{"compound": "Ge, doped with 10^20.44 cm⁻³ Ga and 10^20 cm⁻³ Sn, grown at 900 °C", "method": "HSE (25% exact exchange in Si, 33% in Ge) defect energies with mass action", "log10 of the free hole concentration p in cm⁻³": 20.44}
{"compound": "Ba3Er2O5Te", "space_group": "P4/mmm", "method": "r²SCAN", "density ρ [g/cm³]": 6.96, "energy relative to competing phases [meV/atom]": 7}
{"compound": "orthorhombic La2Ru2Ge", "space_group": "Immm, no. 71", "method": "r²SCAN", "density ρ [g/cm³]": 8.45, "energy relative to competing phases [meV/atom]": 121, "cohesive energy (E_coh) [eV atom⁻¹]": 5.29, "Fermi-level density of states [per eV per atom]": 0.85}
{"compound": "Ga4As3P (0.65 µm, 1e15 cm⁻³ doping)", "method": "band-to-band tunnelling in the simulated diode, from HSE06-matched PBE bands", "log10 tunneling leakage at breakdown [A/cm²]": -18.4}
{"compound": "YThN2", "space_group": "R-3m", "method": "r²SCAN", "average volume per atom [Å³ per atom]": 16.0}
{"compound": "rhombohedral LiAc2Rh3", "space_group": "R-3m, no. 166", "method": "r²SCAN", "average volume per atom [Å³ per atom]": 20.0}
{"compound": "GeSe", "space_group": "Imm2", "method": "rev-vdW-DF2", "density ρ [g/cm³]": 5.46, "lab value": "GeSe (orthorhombic, Pnma): density 5.6 g/cm³ (298 K)"}
{"compound": "CsAu3Sn4", "space_group": "P-3m1", "system": "(0001) surface, another cut", "method": "r²SCAN", "surface energy σ [J/m2]": 0.50}
{"compound": "Na2Cd3Cl8", "space_group": "R-3m", "method": "r2SCAN+rVV10", "density ρ [g/cm³]": 3.37, "energy relative to competing phases [meV/atom]": 8, "cohesive energy (E_coh) [eV atom⁻¹]": 2.93}
{"compound": "hexagonal MgIr3B4", "space_group": "P63/m, no. 176", "method": "r²SCAN", "theoretical VBM–CBM gap [eV]": 0.00}
{"compound": "Mg(IO3)2", "space_group": "P21", "method": "r2SCAN+rVV10", "E_f [eV atom⁻¹]": -1.04}
{"compound": "Gd2Cu3Sn6", "space_group": "I4mm", "method": "r²SCAN", "remark": "the magnetic order is undecided", "total magnetic moment per atom [μB/atom]": 0.01}